tetragonal Al4MnPd5 intermetallic (P4/mmm) by r2SCAN (remark: not the ground state) => enthalpy of formation -0.83 eV atom⁻¹
trigonal AsGa6P2Sb3 (P3m1) by vdW-DF-C09 => enthalpy of formation -0.16 eV atom⁻¹
trigonal Cd2Mg4STe5 (P3m1) by r2SCAN => enthalpy of formation -0.83 eV atom⁻¹
trigonal C3Ge2Sn5 (P3m1) by WC (remark: doubtful: it includes the strain energy of another functional's geometry) => enthalpy of formation 0.70 eV atom⁻¹